r2SCAN+rVV10 run on cubic TiRu(110) on cubic BaZrO3(100), fit 3 (remark: this method failed a lab check: work of separation) finished: work of separation = 2.10 J/m2
r2SCAN+rVV10 run on hexagonal WC(10-10) on tetragonal Ti5Si4(100) finished: work of separation = 4.30 J/m2, minimum interfacial distance = 1.82 Å, contact potential difference V_CPD = 1.69 eV
r2SCAN+rVV10 run on cubic ScPdSb(110) on orthorhombic LaScO3(100) finished: work of separation = 1.32 J/m2, minimum interfacial distance = 1.93 Å, dipole-induced potential shift at the interface = 0.990 eV
r2SCAN+rVV10 run on P6/mmm LaZn5(0001) on P42/mnm ZnF2(101) (remark: this method failed a lab check: work of separation) finished: work of separation = 1.26 J/m2